Computed values

compound	symmetry	theory	remark	result
PtSc6O12	No. 148	HSE06	-	highest Pt on-site moment magnitude within atom-centered spheres 0.66 μB; highest O on-site moment magnitude within atom-centered spheres 0.16 μB
Hf3Ir2Zn	No. 123	r²SCAN	-	dNN(Hf–Ir) 2.81 Å; dNN(Hf–Zn) 2.86 Å
RbFePuS3	No. 11	r2SCAN+rVV10	-	net magnetization 0.2 μB/atom
Ti4V(PO4)6	No. 148	r2SCAN+U	-	average volume of titanium atoms by Bader partitioning 6.8 Å3; average volume of vanadium atoms by Bader partitioning 12.0 Å3; average volume of phosphorus atoms by Bader partitioning 2.8 Å3; average volume of oxygen atoms by Bader partitioning 15.7 Å3
RbK5Br6	C2/m	r2SCAN+rVV10	-	cell volume per atom 36 Å3/atom
Ag6AuTe4	No. 8	r2SCAN+rVV10	-	cell volume per atom 24 Å3/atom
Fe3Cu	Cmmm	r²SCAN	metallic, and in good metals electrons carry most of the heat	Pugh ratio (K/G) 2.51; speed of sound (longitudinal) 5.65 km/s; transverse elastic wave velocity vt 2.88 km/s; average elastic wave velocity vm 3.23 km/s; TD 423 K; κph,min 1.2 W m-1 K-1
LaRuGa	No. 129	r²SCAN	-	modulus of rigidity 26.6 GPa; Young's modulus (Y) 69.9 GPa; Poisson coefficient 0.31; density 7.47 g cm⁻³; bulk modulus −V(∂P/∂V) 56.6 GPa; universal anisotropy factor AU 4.9
LaMg2Cu2Sn2	No. 166	r²SCAN	-	Vzz at the La nucleus 0.71 ×10²¹ V/m²; EFG asymmetry parameter η at the La site 0.00; La quadrupolar coupling constant CQ (absolute value) 3.55 MHz; position of the highest-frequency peak in the lanthanum NQR spectrum 0.760 MHz; Vzz at the Mg nucleus -0.11 ×10²¹ V/m²; EFG asymmetry parameter η at the Mg site 0.00
V12GaSi3	No. 47	r²SCAN	-	Fermi-level density of states 1.11 per eV per atom
K3VO2S2	No. 14	r²SCAN	-	3p-projected electron count per S site in the occupied bands 5.0; DOS-weighted average of E − E_VBM over occupied S 3p states -0.92 eV
SrGaGe	No. 187	r²SCAN	-	Vzz at the Sr nucleus 1.78 ×10²¹ V/m²; EFG asymmetry parameter η at the Sr site 0.00; Sr quadrupolar coupling constant CQ (absolute value) 13.1 MHz; position of the highest-frequency peak in the strontium NQR spectrum 2.19 MHz; Vzz at the Ga nucleus -1.19 ×10²¹ V/m²; EFG asymmetry parameter η at the Ga site 0.00